DFT results

CaTiCo10 [P6/mmm], -4.5% biaxial strain in the (0001) plane, other dimensions held | DFT-PBEsol (remark: doubtful) | density of states within about 0.4 eV of the Fermi level: 1.384 states/eV per atom | spin polarisation near the Fermi level: -54.33 % | largest spin moment on one atom: 1.479 μB
InCuO [#67] | WC | density of states within about 0.4 eV of the Fermi level: 0.165 states/eV per atom
Mg₂Pt [#180], (101̄0) biaxial strain, ε = +1% | DFT-PBEsol | density of states within about 0.4 eV of the Fermi level: 0.354 states/eV per atom | energy relative to the unstrained cell: 1.810 meV/atom | mean in-plane stress, positive in tension: 1.552 GPa
Nb₅N₆ [#193], (112̄0) biaxial strain, ε = -1.5% | DFT (LDA) | density of states within about 0.4 eV of the Fermi level: 0.276 states/eV per atom | energy relative to the unstrained cell: 9.668 meV/atom | mean in-plane stress, positive in tension: -9.540 GPa
Hf₃TiNb₂N₆ [#12], uniaxially strained by -1.5% along [001] | DFT-PBE | density of states within about 0.4 eV of the Fermi level: 0.366 states/eV per atom | energy relative to the unstrained cell: 2.826 meV/atom | uniaxial stress, positive in tension: -5.431 GPa
TaNbC2 [C2/m], C2/m order | r²SCAN+SOC | density of states within about 0.4 eV of the Fermi level: 0.317 states/eV per atom
MoTaSi₂ [#25], pressure: 2.5 GPa | optB88-vdW | density of states within about 0.4 eV of the Fermi level: 0.566 states/eV per atom
MgRe₄O₈ [#166] | DFT (LDA) | density of states within about 0.4 eV of the Fermi level: 0.235 states/eV per atom
CoAgAl₂ [#123], without spin polarization | DFT (r2SCAN) | density of states within about 0.4 eV of the Fermi level: 0.452 states/eV per atom | energy relative to the ferromagnetic start: 121.1 meV per Co atom
CuIn4GaS8 [F-43m], +2% biaxial strain in the (111) plane | DFT (LDA) | density of states within about 0.4 eV of the Fermi level: 0.078 states/eV per atom | energy relative to the unstrained cell: 7.625 meV/atom | mean in-plane stress, positive in tension: 2.894 GPa
In [#166] | DFT (LDA) | density of states within about 0.4 eV of the Fermi level: 0.442 states/eV per atom
Ti₃C₂Ta [#194] | DFT (LDA) | density of states within about 0.4 eV of the Fermi level: 0.619 states/eV per atom
Ti₇C₃N₄ [#107] | LAK | density of states within about 0.4 eV of the Fermi level: 0.319 states/eV per atom
TaNbCN [#31] | DFT (LDA) | density of states within about 0.4 eV of the Fermi level: 0.475 states/eV per atom | energy relative to the Imm2 order: 0.584 meV/atom
Sn3Si4C3Ge4 [R3m], at 4 GPa | r²SCAN+rVV10 | density of states within about 0.4 eV of the Fermi level: 0.269 states/eV per atom
Re2S2SeTe [P3m1] | rVV10 | density of states within about 0.4 eV of the Fermi level: 0.790 states/eV per atom | spin polarisation near the Fermi level: 9.45 % | largest spin moment on one atom: 0.335 μB
CaMgPt₆O₈ [#200], (110) biaxial strain, ε_∥ = +3%, ε_⊥ = 0 | DFT-PBEsol (remark: doubtful) | density of states within about 0.4 eV of the Fermi level: 0.259 states/eV per atom
Sr₄Bi₃ [#220], uniaxially strained by +2.4% along [111] | DFT-PBE (remark: doubtful) | density of states within about 0.4 eV of the Fermi level: 0.563 states/eV per atom
Nb₄NiSi [#124] | DFT-PBEsol | density of states within about 0.4 eV of the Fermi level: 0.857 states/eV per atom
ordered PtSe₁.₇₅Te₀.₂₅ [#8] | DFT-PBEsol | density of states within about 0.4 eV of the Fermi level: 0.312 states/eV per atom
ordered WGe₀.₂Si₁.₈ [#42] | DFT-PBE | density of states within about 0.4 eV of the Fermi level: 0.147 states/eV per atom
Ti₃MoSi₈ [#21] | DFT (LDA) | density of states within about 0.4 eV of the Fermi level: 0.332 states/eV per atom
HfZrC2 [Imma] | RPBE | density of states within about 0.4 eV of the Fermi level: 0.151 states/eV per atom
delta-MoN [P63mc] | DFT (LDA) | density of states within about 0.4 eV of the Fermi level: 0.383 states/eV per atom